First-principles data

| Crystal | Symmetry | System | Theory | Remark | Result |
|---|---|---|---|---|---|
| Si | #227 | Si_i at the Lomer dislocation, Burgers vector 1/2⟨110⟩, line along ⟨110⟩, glide plane (001), core structure: 5/7 ring, one defect per 15.4 Å of line | r2SCAN | not checked against measurements; the crystal between the cell's cores is strongly sheared | 0/-1 charge-state transition energy at the dislocation core, referenced to the bulk valence band edge 0.35 eV; (+2/+1) transition level above the bulk valence band maximum for the defect in bulk material 0.42 eV; (+1/0) transition level above the bulk valence band maximum for the defect in bulk material 0.47 eV |
| splitting of CHOH* into co-products CH* and OH* on the (111) face of molybdenum | - | - | rev-vdW-DF2 | not checked against measurements | energy change of the surface reaction, each species adsorbed on its own -1.75 eV |
| pristine W(110) | - | ordered monolayer of the carboxylic acid C9H18O2 (R-COOH → RCOO* + ½ H2, R = octyl), 3.54 molecules/nm², 1 per cell | rev-vdW-DF2 | this kind of calculation missed its lab check; such tilts were far too large; a carboxylate has bent over, and binds through its carbon too | θ_tilt of the chains (vs surface normal) 53 deg |
| gaseous Sc(SiMe3)Cl2⁺ | - | doublet, rearranged, cation of: dichloro(trimethylsilyl)scandium | ωB97X-D3(BJ) | - | energy of zero-point vibrations 3.101 eV |
| Si2H6 adsorbed on TiN(111), with a full layer of NH in the places of the next N | - | coverage 1.08 per nm², intact | r2SCAN+rVV10 | an idealized termination | shortest non-bonded adsorbate Si to surface H distance 2.90 angstrom; largest Si-Si bond length change upon adsorption 0.014 angstrom; largest change in Si-H bond length on adsorption 0.002 angstrom |
| zero-bias MIM junction of FE Hf₀.₅Zr₀.₅O₂(001) (Pca2_1) with W(110) on both sides | - | abrupt single-domain model, ordered alloy of 8 cation layers, bcc W coherently strained to the film, cubic fluorite as the polarization reference, full La substitution of the terminal cations and 1/2 O vacancies per terminal cation at the top interface, polarized downward | LDA on r2SCAN+rVV10 geometries | the same calculation in HSE06 missed its lab check | electron barrier Φe at the interface with negative bound polarization charge 1.90 eV; electron Schottky barrier height with polarization pointing toward the interface 1.58 eV; hole injection barrier at the electrode from which the polarization points away 2.09 eV; φBp at the interface where P points from the film into the electrode 2.41 eV |
| 2H-MoSe2 | P63/mmc | Sn on Se's site | DD-RSH-CAM | a further charge may be stable | most positive stable charge state 0.00 e; lower limit of the stable charge states -2 e |
| H/Si(001)-(2×1), H-covered everywhere but the reaction site | - | reaction SiH2CH3* + H* → SiH2* + CH4(g) (elimination from an adsorbed fragment; the group's CH3 leaves with the other site's H) at the two atoms of one dimer (Ge-SiH2CH3 and Ge-H), surface cell area 2.36 nm² | r2SCAN+rVV10 | - | change in activation barrier due to zero-point energy -0.07 eV |